Calculated properties

With PBEsol ΔSCF on HSE06 geometries, we obtain for an O atom (bonded to 1 H at 1.00 Å, 1 Al at 1.74 Å and 1 In at 2.13 Å; bonded to the added H; 2.1 Å into the amorphous InGa3Zn2O8 from the interface) at N on O's site with added H (charge +6; 1.6 Å into the amorphous InGa3Zn2O8 from the interface) in a stack of all-amorphous Al2O3-on-InGa3Zn2O8 stack (remark: atoms' shifts narrowly missed their lab check; one small model of the interface; includes a wider rearrangement of the stack; an unsure alignment) an O 1s chemical shift from the average binding energy in the bulk-like region of the amorphous InGa3Zn2O8 in the absence of the defect of 1.62 eV, a ΔE_init(O 1s) relative to the mean binding energy inside defect-free a-InGa3Zn2O8 of 0.74 eV and a ΔBE(O 1s), final-state component, w.r.t. avg. BE inside defect-free a-InGa3Zn2O8 of 0.88 eV.

With DD-PBE0 on HSE06 geometries, we obtain for an iron–sulfur defect pair (Fe_{Ga}–S_{N}) in wurtzite gallium nitride (charge +1, spin 5/2, about C3v symmetry, nucleus: Fe with 3 N at 1.93 Å and 1 S at 2.29 Å, part of the defect and with the most spin) (remark: transition-metal guests' couplings missed their lab check; the orbital term is left out, and may be large) a ⁵⁷Fe isotropic HFC constant of -7.63 MHz and a ⁵⁷Fe dipolar hyperfine parameter A_dip (A∥ = A_iso + 2A_dip) of -0.17 MHz.

With LDA, we obtain for Ti-doped polar orthorhombic Hf0.5Zr0.5O2 (Pca2₁) with Ti on 12.5% of cation sites (uniform switching with polar-spacer interchange, (111) film, ε_biax = -2%, one quasirandom Hf14Zr14Ti4O64 cell) (remark: not checked against measurements) a barrier height for polarization switching of 47.5 meV per formula unit, a ΔE between final and initial polarization states, E_final − E_initial, with dopants kept on their original sites of -0.5 meV per formula unit and a half of the polarisation reversal 2P_s along the c-axis of 63.0 μC/cm2.

With TASK, we obtain for an O vacancy near the interface of HfO2/SiO2 on the Si(110) substrate (in amorphous SiO2, 1.2 Å from interface 1 with the upper Si(110) face, site coordinated by 2 Si) (remark: one site in one model; one charge is only metastable; not converged with the cell's size; the same calculation in HSE06 missed its lab check) an ε(+2/+1) − E_VBM, Si of -0.10 eV.

With r2SCAN, we obtain for an ordered alloy with Sn on 1 of 8 In sites in InP in F-43m (neutral In7SnP8 cell of symmetry F-43m, in tension along [111], other stresses relaxed) a d(In–P) of the most stretched bond at tensile strain ε = 0% of 2.571 Å, a d(In–P) of the most stretched bond at tensile strain ε = 1% of 2.582 Å, a d(In–P) of the most stretched bond at tensile strain ε = 2.5% of 2.602 Å, a d(In–P) of the most stretched bond at tensile strain ε = 5% of 2.642 Å, a d(In–P) of the most stretched bond at tensile strain ε = 7.5% of 2.690 Å and a d(In–P) of the most stretched bond at tensile strain ε = 10% of 2.748 Å.

Calculations on a Zn atom (with a share of the trapped electrons; neighbours O at 2.03, 2.09 and 2.11 Å; nearest metal Zn at 2.42 Å; 4.84 Å from the defect) at an O vacancy holding one H (charge -1; as H on metal; the missing O was bonded to 3 In and 2 Zn; nearest metals In at 1.8 Å, Zn at 2.1 Å, In at 2.3 Å, In at 2.8 Å and Zn at 2.9 Å) in a-InZnO (In:Zn = 1:2) with LAK on r2SCAN geometries (remark: such values missed their lab check; a learned potential made the glass; it may ionize in a larger cell; metals trap two of the electrons, and in HSE06 such forms are almost never as stable as charge +1) yield a ⁶⁷Zn quadrupole coupling C_Q (eQV_zz/h) of 17.0 MHz and an EFG tensor asymmetry of 0.73.

With HSE06, we obtain for As on O's site in bixbyite In2O3 in Ia-3 (charge +2, spin 1/2, about C1 symmetry, nucleus: In with 5 O at 2.09 to 2.24 Å and 1 As at 2.76 Å, 2.76 Å from the atom with the most spin) (remark: this charge is never the stable one; the isotropic part lacks core polarization) an A(¹¹⁵In) principal value (smallest in magnitude) of -27.9 MHz, an intermediate-magnitude principal value of the ¹¹⁵In hyperfine tensor of 28.7 MHz and a ¹¹⁵In HFC tensor principal value of greatest magnitude of -30.8 MHz.

Calculations on N2O adsorbed on Ir(111) precovered with 7.8 Cl per nm² (1.03 nm² cell) with rev-vdW-DF2 (remark: the search may have missed a lower arrangement of the layer) yield a total net Bader charge summed over the adsorbate atoms of -0.01 e, a ΔΦ_ads of -0.01 eV and a highest unscaled harmonic adsorbate frequency ω_max of 2266 1/cm.

Calculations on the surface reaction cyclo[CCHCHCHCHCH](ads) → cyclo[CCCHCHCHCH](ads) + H(ads) on Pt(111) with optB88-vdW//rev-vdW-DF2 (remark: not checked against measurements) yield a reaction energy at infinite separation of the adsorbed species of -0.06 eV.

With rev-vdW-DF2, we obtain for Mo(PF3)6 adsorbed on (112)-oriented, Si-terminated tetragonal MoSi2 after prior adsorption of 2.4 H atoms/nm² (simulation cell of 1.65 nm² in the surface plane) a total net Bader charge summed over the adsorbate atoms of -0.10 e, a ΔΦ_ads of 0.07 eV and a highest unscaled harmonic adsorbate frequency ω_max of 909 1/cm.

With r2SCAN, we obtain for N on P's site next to interstitial H in zinc-blende GaP in F-43m (charge +1, C3v symmetry, local vibrational mode: the 4th highest of 4) a harmonic vibrational frequency of 425 1/cm, a harmonic frequency with the defect's H replaced by D of 416 1/cm and a localised-mode wavenumber in the harmonic approximation for ¹⁵N rather than ¹⁴N on the defect's N site of 416 1/cm.

Calculations on perovskite BaTiO3:K,Ta with 1 K_Ba and 1 Ta_Ti per 8 formula units (single quasi-random supercell, zero stress) with r2SCAN+rVV10 (remark: not checked against measurements) yield an energy measured from the phase-separated perovskites 0.875 BaTiO3 + 0.125 KTaO3 of 27.7 meV per formula unit.

Calculations on a manganese-on-aluminum substitution (Mn_{Al}) in α-alumina in R-3c (charge -1, spin 5/2, about C3 symmetry, nucleus: Al with 6 O at 1.83 to 2.02 Å, 2.82 Å from the atom with the most spin, mean of 3 alike) with HSE06 yield an aluminum-27 nuclear quadrupole coupling eQV_zz/h of 1.98 MHz, an asymmetry parameter of the electric-field-gradient (EFG) tensor of 0.48, a Voronoi atomic spin population ρ of 0.001 electrons and a p-projected spin magnetization within the atom's PAW sphere of -0.001 electrons.

With ωB97M-V/SMD//B3LYP-D4, we obtain for the second transition state in the aqueous cleavage of the Si-O bond of Si(OH)3-OGe(OH)3 (a cluster model of SiGe's oxide) by water (helped by NH3) (3 further explicit waters, etchant at 1 mol/L, associative path; at this point: Si-O breaks) a WBI of the Si–O bond to the leaving group of 0.21, an intrinsic atomic orbital partial charge on the central silicon atom of 1.90 e and a partial charge on the leaving oxygen from intrinsic atomic orbital analysis of -1.00 e.

With rev-vdW-DF2, we obtain for the band of the antisymmetric Si-C stretch of CH3 bonded to Si (mixed with the rock of CH3 bonded to Si; one mode per cell) at the reacting site after the step SiMe3(NMe2) → SiMe3* + NMe2* on bare (110) surface of InAs (lateral cell size 1.6 nm²) (remark: not checked against measurements; the product may have lower forms) an infrared band strength per cell for out-of-plane polarisation of 0.5 km/mol.

Calculations on the gas-phase dissociative electron attachment e⁻ + PhCF3 → C7H5F2 (SMILES F[C](F)c1ccccc1) + F⁻ (parent molecule: trifluoromethylbenzene) with CCSD(T)//ωB97X-D3(BJ) (remark: not checked against measurements) yield a 0 K thermochemical limit for the reaction of 1.79 eV.

With HSE06 ΔSCF on r2SCAN+rVV10 geometries, we obtain for a surface Hf atom (bonded to 4 O, and to 2 Cl of the adsorbate; 0.8 Å below the adsorbate-free surface's top heavy atom) beside intact adsorbed HfCl4 on bare monoclinic HfO2(001) (coverage 0.95 per nm²) (remark: its lab check passed, but had no case like this; the surface is metastable, as it has a lower form; partly dissociated, with a bond stretched by over 18%; a bond of the surface opens; less sure for a transition metal in a compound) a XPS chemical shift of Hf 4f7/2 from the substrate component of 0.31 eV.

With r2SCAN on r2SCAN+rVV10 geometries, we obtain for the reaction Se-Se + HBr → Se-Br + H-Se of one molecule with one Se-Se bond in amorphous GeSe2 (lowest found in a search over such bonds) (remark: the same calculation in r2SCAN+rVV10 missed its lab check on reaction energies; a learned potential made the glass) an energy of reaction from the separated gas molecule and glass, negative when energetically favored of 0.17 eV.

With r2SCAN molecular dynamics, we obtain for one impact of a neutral 25 eV Ar atom on F- and NH-bearing β-Si3N4(0001) (6.0 and 6.0 per nm² respectively) (normal incidence, aim point 0.1 Å from the highest-lying Si, line–atom distances 0.93 Å (F, 1.1 Å above top) and 0.10 Å (Si, 0.1 Å below top), 0 K slab, depth = distance below the highest host atom, negative when above) (remark: one trajectory, not a mean) a potential energy change at 1.2 fs of -0.01 eV, a potential energy change at 7.1 fs of 0.12 eV, a potential energy change at 13.1 fs of 1.59 eV, a potential energy change at 19.5 fs of 6.47 eV, a potential energy change at 21 fs of 6.78 eV and a potential energy change at 28.2 fs of 6.18 eV.

Calculations on a surface Ge atom (bonded to 3 Ge, and to Hf of the adsorbate; 0.2 Å below the adsorbate-free surface's top heavy atom; one of 2 alike) beside intact adsorbed Hf(NMe2)4 on bare Ge(100) p(2×2) surface with tilted dimers (adsorption density 0.78 nm⁻²) with r2SCAN on r2SCAN+rVV10 geometries yield a Bader atomic charge q(Ge) in the electronic ground state of -0.22 e and a Bader charge on Ge in the core-hole state, including the charge of the hole of -0.46 e.

Calculations on a Zn atom (with a share of the trapped electrons; neighbours O at 2.00, 2.03 and 2.06 Å; nearest metal Zn at 2.53 Å; 1.88 Å from the defect) at an O vacancy holding one H (charge -1; as H on metal; the missing O was bonded to 4 Zn; nearest metals Zn at 1.7 Å, Zn at 1.8 Å, Zn at 1.9 Å, Zn at 2.1 Å and Zn at 3.2 Å) in a-InZnO (In:Zn = 1:5) with r2SCAN ΔSCF (remark: not checked against measurements; a learned potential made the glass; it may ionize in a larger cell; metals trap two of the electrons, and in HSE06 such forms are almost never as stable as charge +1; without the cell's charged background, about 0.2 eV higher per unit of positive charge) yield a Zn 2p XPS binding energy shift vs. the mean over Zn atoms in the defect-free film of -0.25 eV.

Calculations on an O atom (bonded to 2 In and 1 Ga; 3.55 Å from the defect) at an O vacancy holding one H (charge +1; as H on metal; the missing O was bonded to 1 In, 1 Ga and 1 Zn; nearest metals Ga at 1.8 Å, Zn at 2.0 Å, In at 2.2 Å, In at 3.3 Å and In at 3.7 Å) in amorphous In-Ga-Zn oxide (In:Ga:Zn = 10:1:1) with r2SCAN (remark: not checked against measurements; a learned potential made the glass; the structure isn't a minimum in HSE06; without the cell's charged background, about 0.2 eV higher per unit of positive charge; with the core hole its sign may differ) yield an initial-state O 1s core-level binding energy shift relative to the O average in the defect-free film of 0.38 eV and an initial-state O 1s core-level binding energy shift relative to the same atom in the defect-free structure of 0.23 eV.

With RPBE on rescaled r2SCAN geometries, we obtain for the Ag-S pair (Ag on Cu's site and S on Cu's site) in Cu in Fm-3m (108-site supercell, 4.38 Å apart, on lattice sites 4.37 Å apart, sharing 2 host neighbours) (remark: the same calculation in r2SCAN missed its lab check on indium's pairs in Cu and Ag) an E_bind (> 0 attractive, < 0 repulsive) of 0.007 eV.

Calculations on interstitial Fe in NbSi2 in P6222 with optB86b-vdW on r2SCAN geometries (remark: not checked against measurements) yield a dissolution energy of Fe, referenced to bulk Fe of 1.32 eV.

With BEEF-vdW on rescaled rev-vdW-DF2 geometries, we obtain for substitutional Ru at the Ti site 3.1 Å below the Si/Ti-terminated TiSi(210) surface (axes b < c < a) (remark: the same calculation in rev-vdW-DF2 missed its lab check on pure metals) a substitutional energy of Ru at the Ti site (μ_Ru and μ_Ti from the pure solids) of 1.18 eV and an energy of segregation from the corresponding site 5.1 Å deep to this site (negative if favorable) of -0.06 eV.

Calculations on interstitial H near the a-Al2O3/a-Si3N4 interface (within amorphous Al2O3, 4.6 Å off interface 1, attached to 1 O in charge state q = +1, to 1 Al in charge state q = -1) with TASK (remark: one site in one model; one charge is only metastable; the H stays a proton, with its electrons on the stack's own atoms; the same calculation in HSE06 missed its lab check) yield a thermodynamic charge-state transition energy (0/-1) measured from the valence band top of amorphous Si3N4 of -1.12 eV.

Calculations on the gas-phase abstraction Ir(EtCp)(CO)2 + O → Ir(cyclo[C(CH2CH2)CHCHCHCH])(CO)2 + OH with PW6B95-D3(BJ)//ωB97X-D3(BJ) (remark: the same calculation in ωB97M-V missed its lab check on activation energies; the saddle lies below the separated products) yield an enthalpic barrier at 298 K from infinitely separated reactants along the triplet reaction path of -26.9 kJ/mol.

Calculations on a zirconium–vacancy defect pair (Zr_{Al}–V_{N}) in 2H-aluminum nitride (charge 0, spin 1, about Cs symmetry, nucleus: N with 4 Al at 1.88 to 1.92 Å, 3.64 Å from the atom with the most spin, mean of 2 alike) with r2SCAN on HSE06 geometries yield a ¹⁴N nuclear quadrupole coupling constant of 0.19 MHz and a Voronoi atomic spin population ρ of 0.049 electrons.

With harmonic transition-state theory on RPBE//rev-vdW-DF2, we obtain for dissociation of adsorbed H2O2 into 2 adsorbed OH on Mo(110) at an O precoverage of 10.7 nm⁻² (simulation cell of 1.12 nm² in the surface plane) (remark: the layer has a lower arrangement that the search missed; any barrier to entering the layer is left out; no saddle, as the path falls straight to the products) a log10 of the reactive sticking coefficient at 300 °C, neglecting site blocking by the layer of -3.5.

With RPBE on rescaled r2SCAN geometries, we obtain for a suspended 0.84 nm diameter [001]-oriented nanowire of orthorhombic zirconium disilicide in Cmcm (12-atom Zr4Si8 repeat unit) a N(E_F) of 0.735 states/(eV atom).

Calculations on Al-doped monoclinic ZrO2 (P21/c) with Al on 12.5% of cation sites and charge-compensating vacancies on 3.12% of O sites (epitaxial constraint: polar phase (001), biaxial strain +2%, orientation of lowest energy for this phase, 1 SQS, Zr28Al4O62) with r2SCAN+rVV10 yield an average Bader charge of Al of 2.60 e, an average Bader charge of Zr of 2.67 e and an average Bader charge of O of -1.37 e.

Calculations on an O atom (neighbours Ga at 1.85 Å (which has 4 O), Zn at 1.97 Å (3 O), Zn at 2.04 Å (5 O), Zn at 2.21 Å (4 O); 2.92 Å from the defect) at an O vacancy (charge 0; the missing O was bonded to 1 Ga and 3 Zn; nearest metals Ga at 1.6 Å, Zn at 1.6 Å, Zn at 2.1 Å, Zn at 2.4 Å and Ga at 3.4 Å) in In-Ga-Zn oxide (amorphous, 1:3:6 metal atomic ratio) with r2SCAN with a full core hole (remark: such values missed their lab check; a learned potential made the glass) yield an oxygen K-edge absorption threshold shift ΔE relative to the same atom in the absence of the defect of -0.10 eV and an O K-edge XANES centroid shift (same atom, with defect minus without) of 0.19 eV.